| compound | space group | theory | result |
|---|---|---|---|
| orthorhombic Cs2GeAs2 | Ibam, No. 72 | r2SCAN+rVV10 | calculated Eg^dir 1.59 eV |
| trigonal BaMgBeP2 | P3m1, No. 156 | r²SCAN | calculated density 3.45 g/cc; decomposition energy ΔEd (compound minus competing phases) 159 meV per atom; cohesive energy 3.70 eV per atom |
| Na2AgCd2O2F3 | P4/nmm | r²SCAN | mean atomic volume 13 A^3/atom |
| K2FeH5 | Cm | HSE06 | calculated VBM–CBM gap 2.8 eV |